DFT results

DFT-LDA run on GeSi7 (R3), Al substituting for Ge, 1 in 4 (remark: doubtful: it includes the strain energy of another functional's geometry) finished: substitutional energy = 0.29 eV
PET-MAD-S 1.6 (machine-learned potential) run on Cd3Mg2Te5 (Cm), In dopant on a Mg site (site 2 of 2), substituted fraction x = 1/6 finished: substitutional energy = 1.64 eV
r²SCAN run on MoWO6 (P4mm), Nb dopant on a W site, substituted fraction x = 1/4 (remark: doubtful: it includes the strain energy of another functional's geometry) finished: substitutional energy = 0.14 eV
MACE-MPA-0 (machine-learned potential) run on zinc-blende gallium monophosphide (F-43m), Si dopant on a P site, substituted fraction x = 1/16 finished: substitutional energy = 1.13 eV
DFT-LDA run on In2AlAsSb2 (P3m1), Pb substituting for In (next to 1 As and 3 Sb), under +2% of biaxial strain in the (0001) plane (on the ordered crystal's own axes), 1 in 8 (remark: doubtful: it includes the strain energy of another functional's geometry) finished: substitutional energy = 0.88 eV
PBEsol+D3(BJ) run on Mg2ZnO3 (Immm), H substituting for O (site 1 of 2), 1 in 15 (remark: doubtful: it includes the strain energy of another functional's geometry) finished: substitutional energy = 6.57 eV
PET-OMAD-S (machine-learned potential) run on MoSiC2 (P3m1), Al dopant on a Si site (site 2 of 2), substituted fraction x = 1/8 finished: substitutional energy = 0.75 eV
r²SCAN run on Al2Ga2SiO8 (C2/m), Ge substituting for Ga, 1 in 4 (remark: doubtful: it includes the strain energy of another functional's geometry) finished: substitutional energy = 3.39 eV
GGA-PBE run on tungsten hemiboride (I4/mcm), Fe dopant on a W site, 1-in-16 doping, with -2% equibiaxial strain parallel to (001) finished: substitutional energy = 0.16 eV
DFT-LDA run on SnGe3SSe3 (Pm), Ga dopant on a Ge site (next to 1 S and 2 Se), substituted fraction x = 1/12 (remark: doubtful: it includes the strain energy of another functional's geometry) finished: substitutional energy = 0.22 eV
GGA-PBEsol run on Al5CuNi (R3m), Zn dopant on an Al site (site 3 of 5), substituted fraction x = 1/20 finished: substitutional energy = 0.12 eV
GGA-PBEsol run on In2Sc3N5 (C2/m), Zn dopant on an In site, substituted fraction x = 1/6 finished: substitutional energy = 1.03 eV
GGA-PBEsol run on Al2PAs (R3m), Se dopant on a P site, substituted fraction x = 1/7 finished: substitutional energy = 0.52 eV
GGA-PBE run on Zn2MgO3 (P3m1), Al dopant on a Zn site (site 3 of 4), substituted fraction x = 1/12 finished: substitutional energy = -2.65 eV
r²SCAN run on AuYGe (Cmc2_1), Lu dopant on an Y site, substituted fraction x = 1/8 finished: substitutional energy = 0.33 eV
GGA-PBE run on SnNaP (Cmc2_1), S dopant on a P site, (10-10) biaxial strain ε∥ = +1% (ordered-cell indexing), 1 of 8 sublattice sites finished: substitutional energy = -0.43 eV